Computed values

Crystal, System, Method, Remark, Zero-point energy correction to the activation energy from the adsorbed state [eV], "ΔE_ZPE of adsorption, prior to reaction [eV]"
α-cristobalite SiO2(101) with 4.9 single silanols per nm², "reaction O-AlEt2* + OH → O-AlEt(OH)* + Et (ligand's substitution by a radical; following O-H* + AlEt3 → O-AlEt2* + C2H6; the grafted Al is bonded to one O and one OH of the surface), 1.63 nm² cell", r2SCAN+rVV10, the surface has already gained unpaired spins, -0.03, 0.08